Computed values

According to HSE06 on r2SCAN+rVV10 geometries, α-PbO₂-structured TiO₂ with 3 Sb_Ti and 1 Li_Ti substitutions in 16 formula units (lowest in energy of the arrangements tried, cell shape and volume relaxed, space group C2) (remark: not checked against measurements; the α-PbO2-type cell's phonons weren't tested) has a calculated energy gap of 3.94 eV.
According to r²SCAN, Re on Ti's site in tetragonal PbTiO3 (P4mm) (remark: the spin is unsure) has a number of unpaired electrons in the +3 charge state of 0.0, a number of unpaired electrons in the +2 charge state of 1, a number of unpaired electrons in the +1 charge state of 2, a number of unpaired electrons in the 0 charge state of 3, a Re local moment for q = +2 (PAW sphere) of 0.70 Bohr magnetons and a Re local moment for q = +1 (PAW sphere) of 1.44 Bohr magnetons.